{"formula": "rhombohedral Ta₂SiTe₂", "sg": "R3m", "xc": "r2SCAN", "density [g cm⁻³]": 8.62, "energy above the lowest-energy combination of other phases [meV atom⁻¹]": 243, "energy of cohesion [eV per atom]": 5.33, "total DOS at the Fermi energy [per eV per atom]": 0.11}
{"formula": "AgMnF6", "sg": "P-1", "xc": "r2SCAN+U", "density [g cm⁻³]": 4.53, "energy above the lowest-energy combination of other phases [meV atom⁻¹]": -63}
{"formula": "monoclinic RbPF₆ (rubidium hexafluorophosphate)", "sg": "C2/c", "xc": "PBE", "density [g cm⁻³]": 2.83, "energy above the lowest-energy combination of other phases [meV atom⁻¹]": -187, "energy of cohesion [eV per atom]": 4.19}
{"formula": "monoclinic RbMnI₃", "sg": "Cc", "xc": "r2SCAN", "density [g cm⁻³]": 3.63, "energy of cohesion [eV per atom]": 2.72}
{"formula": "cubic LiLuSn", "sg": "F4̄3m", "xc": "r2SCAN", "density [g cm⁻³]": 7.44, "energy above the lowest-energy combination of other phases [meV atom⁻¹]": 234, "energy of cohesion [eV per atom]": 3.49, "total DOS at the Fermi energy [per eV per atom]": 0.12}
{"formula": "tetragonal LiMn₂CuP₂", "sg": "P4̄m2", "xc": "r2SCAN", "density [g cm⁻³]": 4.43, "energy of cohesion [eV per atom]": 3.67}
{"formula": "YCuAs2", "sg": "P4/nmm", "xc": "PBE", "density [g cm⁻³]": 6.63, "energy above the lowest-energy combination of other phases [meV atom⁻¹]": -43, "energy of cohesion [eV per atom]": 4.24, "total DOS at the Fermi energy [per eV per atom]": 0.25}
{"formula": "Fe3Cl8", "sg": "C2", "xc": "r2SCAN", "density [g cm⁻³]": 2.79, "energy above the lowest-energy combination of other phases [meV atom⁻¹]": 18, "energy of cohesion [eV per atom]": 3.29}
{"formula": "gamma-silver tungstate", "sg": "Fd3̄m", "xc": "r2SCAN+rVV10", "density [g cm⁻³]": 7.69, "energy above the lowest-energy combination of other phases [meV atom⁻¹]": 31, "energy of cohesion [eV per atom]": 5.13, "expt.": "Ag2WO4 (high-temperature, Pnn2): density = 7.88 g/cm³"}
{"formula": "double perovskite Ca₂MnReO₆", "xc": "r2SCAN+U", "density [g cm⁻³]": 5.83, "energy above the lowest-energy combination of other phases [meV atom⁻¹]": -34, "total DOS at the Fermi energy [per eV per atom]": 0.06}
{"formula": "tetragonal Sr₂NiIrO₆", "sg": "I4/m", "xc": "r2SCAN", "density [g cm⁻³]": 7.20, "energy above the lowest-energy combination of other phases [meV atom⁻¹]": -33, "energy of cohesion [eV per atom]": 5.18}
{"formula": "hexagonal CaRh₆SbAs₃", "sg": "P6̄m2", "xc": "PBEsol", "density [g cm⁻³]": 9.51, "total DOS at the Fermi energy [per eV per atom]": 0.51}
{"formula": "monoclinic YCuTeS", "sg": "P2₁/c", "xc": "r2SCAN+D4", "density [g cm⁻³]": 6.05, "energy above the lowest-energy combination of other phases [meV atom⁻¹]": 24}
{"formula": "orthorhombic Y₂FeSbO₇", "sg": "Imma", "xc": "r2SCAN+U", "density [g cm⁻³]": 5.79, "energy above the lowest-energy combination of other phases [meV atom⁻¹]": -2, "expt.": "Y2FeSbO7 (pyrochlore, Fd-3m): density = 5.811 g/cm³ (powder, calculated from X-ray cell)"}
{"formula": "monoclinic PNH₃Cl₃", "sg": "Cm", "xc": "r2SCAN", "density [g cm⁻³]": 1.69, "energy above the lowest-energy combination of other phases [meV atom⁻¹]": 125, "energy of cohesion [eV per atom]": 2.96}
{"formula": "Cu6NiS7", "sg": "P3m1", "xc": "r2SCAN", "density [g cm⁻³]": 4.68, "energy above the lowest-energy combination of other phases [meV atom⁻¹]": 23, "energy of cohesion [eV per atom]": 3.78}
{"formula": "rhombohedral Sr₂BiI", "sg": "R3̄m", "xc": "PBE", "density [g cm⁻³]": 5.05, "energy above the lowest-energy combination of other phases [meV atom⁻¹]": -31, "energy of cohesion [eV per atom]": 3.01}
{"formula": "double perovskite Ba₂YOsO₆", "xc": "r2SCAN", "density [g cm⁻³]": 7.36, "energy above the lowest-energy combination of other phases [meV atom⁻¹]": -105, "energy of cohesion [eV per atom]": 6.11}
{"formula": "orthorhombic TiV₂B₂", "sg": "Pmc2₁", "xc": "r2SCAN", "density [g cm⁻³]": 5.48, "energy of cohesion [eV per atom]": 6.02, "total DOS at the Fermi energy [per eV per atom]": 0.496}
{"formula": "orthorhombic C₂ONSF", "sg": "Pnma", "xc": "r2SCAN+D4", "density [g cm⁻³]": 1.88, "energy above the lowest-energy combination of other phases [meV atom⁻¹]": 375}
{"formula": "monoclinic Lu₃InSe₆", "sg": "P2₁/m", "xc": "r2SCAN+rVV10", "density [g cm⁻³]": 7.63, "energy above the lowest-energy combination of other phases [meV atom⁻¹]": 41, "energy of cohesion [eV per atom]": 4.96}
{"formula": "cubic Ag₂FeO₄", "sg": "Fd3̄m", "xc": "r2SCAN+rVV10", "density [g cm⁻³]": 6.45, "energy above the lowest-energy combination of other phases [meV atom⁻¹]": 97, "energy of cohesion [eV per atom]": 3.90}
{"formula": "orthorhombic SrThO₃ (strontium thorate)", "sg": "Pnma", "xc": "r2SCAN", "density [g cm⁻³]": 7.19, "energy above the lowest-energy combination of other phases [meV atom⁻¹]": 76, "energy of cohesion [eV per atom]": 6.88, "expt.": "density = 7.07 g/cm³ (orthorhombic perovskite, theoretical density)"}
{"formula": "triclinic Rb₃SbBrCl₅", "sg": "P1", "xc": "r2SCAN+rVV10", "density [g cm⁻³]": 3.06, "energy above the lowest-energy combination of other phases [meV atom⁻¹]": 32, "energy of cohesion [eV per atom]": 3.08}